{"formula": "BaPdRhGe2", "sg": "I-4m2", "case": "with the lattice vectors of BaCoRhGe2", "xc": "DFT-HSE06", "computed E_gap [eV]": 0.00}
{"formula": "Ba2Lu2O5", "sg": "P4/mmm", "case": "biaxial ε_∥ = +3%, (001) plane", "xc": "DFT-HSE06", "computed E_gap [eV]": 3.43}